We ran r2SCAN meta-GGA on AlO3Sc (space group R3c) and found that its static dielectric constant is 15.
When TlTaBr5Cl3 (space group P1) is calculated with r2SCAN+rVV10, the static dielectric constant is 16.
We ran r2SCAN meta-GGA on Au2Ca2O8Sr3 (space group Fmmm) and found that its static dielectric constant is 13.
When AgO3V (space group R3c) is calculated with r2SCAN+rVV10, the static dielectric constant is 18.